{"compound": "F4GaH", "space_group": "P21/c, no. 14", "method": "r²SCAN+rVV10", "formation energy from the elements [eV atom⁻¹]": -2.50}
{"compound": "Fe2IrNi2", "space_group": "P63/mmc, no. 194", "method": "r²SCAN", "maximum local moment m_max [μ_B]": 3.05, "μ_0M_s [T]": 1.56, "absolute DOS spin polarization at E_F [%]": 58, "energetic preference for ferromagnetism over the lowest-lying alternative ordering [meV per magnetic atom]": 18}
{"compound": "Ti2Nb3C", "space_group": "P-1", "method": "r²SCAN", "formation energy from the elements [eV atom⁻¹]": -0.34}
{"compound": "Ag3CuTeS", "space_group": "I41md", "system": "(101) surface", "method": "r²SCAN+rVV10", "remark": "perhaps lowered by a distortion", "surface formation energy [J m⁻²]": 0.40}
{"compound": "Bi3O7Ru", "space_group": "C2221, no. 20", "method": "r²SCAN", "mean atomic volume [Å^3/atom]": 14.2}
{"compound": "N2SrV", "space_group": "P4/nmm, no. 129", "method": "r²SCAN", "maximum local moment m_max [μ_B]": 0.64, "μ_0M_s [T]": 0.00, "energetic preference for ferromagnetism over the lowest-lying alternative ordering [meV per magnetic atom]": -15}
{"compound": "CaNaSb", "space_group": "Pnma, no. 62", "method": "r²SCAN", "mean atomic volume [Å^3/atom]": 31.5}
{"compound": "SrLaAlTiO6", "space_group": "R3", "method": "HSE", "calculated bandgap energy [eV]": 4.62}
{"compound": "BBiMnO4", "space_group": "Pnma, no. 62", "method": "r²SCAN+U", "net magnetization μ_0M due to spin canting [mT]": 0}
{"compound": "Bi2O6Te(131) slab", "space_group": "Cmce, no. 64", "method": "r²SCAN", "ionisation energy [eV]": 6.82}
{"compound": "Al2HfN3", "space_group": "P-3m1, no. 164", "method": "r²SCAN", "ρ [g/cm3]": 8.05, "energy above the convex hull of competing phases [meV per atom]": 298, "cohesion energy [eV atom⁻¹]": 6.08, "density of states at the Fermi level [per eV per atom]": 0.13}
{"compound": "LuMgN5SrZr2(10-17) slab", "space_group": "R3m, no. 160", "method": "r²SCAN", "remark": "may be polar", "surface formation energy [J m⁻²]": 1.46}
{"compound": "Al4LaSi3", "space_group": "P-6m2, no. 187", "method": "r²SCAN", "formation energy from the elements [eV atom⁻¹]": -0.09}
{"compound": "AlCo4La", "space_group": "Cmmm, no. 65", "method": "r²SCAN", "formation energy from the elements [eV atom⁻¹]": -0.13}
{"compound": "BiKO6Tc2", "space_group": "R3, no. 146", "method": "HSE", "calculated min. direct gap [eV]": 2.68}
{"compound": "As3Au(114) slab", "space_group": "I-42d, no. 122", "method": "r²SCAN+rVV10", "surface formation energy [J m⁻²]": 0.44}
{"compound": "Fe6Ge2Mn2ReSc", "space_group": "P3m1, no. 156", "method": "rVV10", "remark": "the magnetic order is undecided", "net spin moment [μB per atom]": 1.30}
{"compound": "CrP4Zn3", "space_group": "P21/c, no. 14", "method": "r²SCAN+rVV10", "remark": "the magnetic order is undecided", "net spin moment [μB per atom]": 0.37}
{"compound": "NbNiSi(112) slab", "space_group": "Pnma, no. 62", "system": "ISPIN = 1", "method": "r²SCAN", "surface formation energy [J m⁻²]": 2.46}
{"compound": "Ni2NbSi", "space_group": "Pmn21", "method": "r²SCAN", "ρ [g/cm3]": 7.86, "energy above the convex hull of competing phases [meV per atom]": 76, "cohesion energy [eV atom⁻¹]": 5.66, "density of states at the Fermi level [per eV per atom]": 0.61}
{"compound": "InLaPt", "space_group": "P-62m, no. 189", "method": "r²SCAN", "ρ [g/cm3]": 10.35, "energy above the convex hull of competing phases [meV per atom]": -62, "cohesion energy [eV atom⁻¹]": 5.11, "density of states at the Fermi level [per eV per atom]": 0.79}
{"compound": "Ga6AlAs7", "space_group": "I-4m2", "method": "HSE", "calculated bandgap energy [eV]": 1.53}
{"compound": "FeMn3Ti2", "space_group": "P63/mmc, no. 194", "method": "r²SCAN", "bulk modulus B [GPa]": 123}
{"compound": "MoNi(102) slab", "space_group": "P4/nmm, no. 129", "system": "ISPIN = 1", "method": "r²SCAN", "surface formation energy [J m⁻²]": 2.57}